Simulation summary

1. rhombohedral CdBaPCl (#160), constrained to the BaSrPCl lattice: DFT-r2SCAN elastic constant C33 4.83 GPa, elastic constant C44 1.45 GPa, Poisson's ratio (Hill average) 0.216